Calculated properties

Calculations on a-SiO$_2$/a-InGaZnO$_4$ interface with a nearby oxygen vacancy (interface 1, depth 6.4 Å into a-InGaZnO$_4$, CN(Ga) = 1, CN(In) = 1, CN(Zn) = 1) with HSE06 (remark: one site in one model; a metastable level; the glass itself may hold the carrier; this method missed its lab check) yield an ε(+1/0) − E$_{VBM}$, a-InGaZnO$_4$ of 2.18 eV, a CTL (+1/0) depth below the a-InGaZnO$_4$ CBM of 0.45 eV, an ε(+1/0) − E$_{VBM}$, a-SiO$_2$ of 2.53 eV and a CTL (+1/0) depth below the a-SiO$_2$ CBM of 4.94 eV.